Within LAK on r2SCAN geometries, an O atom (bonded to 3 Ga; 2.79 Å from the defect) at an O vacancy holding one H (charge +1; as H on metal; the missing O was bonded to 1 In, 1 Ga and 1 Zn; nearest metals Zn at 1.9 Å, In at 2.1 Å, Ga at 2.7 Å, Zn at 3.4 Å and Zn at 3.4 Å) in InGaZnO4 in a low-density amorphous state at 5.53 g/cm³ (remark: such values missed their lab check; a learned potential made the glass; includes a lasting rearrangement of the glass) is found to have a ¹⁷O quadrupolar coupling constant C_Q of -3.29 MHz.